Computed values

SevenNet-l3i5 (machine-learned potential) gives wurtzite-stannite copper zinc tin sulphide ((010) biaxial strain, ε = -1.2%) a ΔE vs. the undeformed cell of 1.958 meV per atom and a ⟨σ_∥⟩ (tension positive) of -1.288 GPa.

r2SCAN gives tetragonal TiRh ((001) biaxial strain, ε = +2%) (remark: doubtful) a ΔE vs. the undeformed cell of 6.057 meV per atom.

HSE06+D3(BJ) predicts that BaRuAs (P4/nmm, no. 129) has a volume of 26.5 A^3/atom.

SG4 predicts that MgAl2GeN4 (I-42m) has a K_0 of 183 GPa.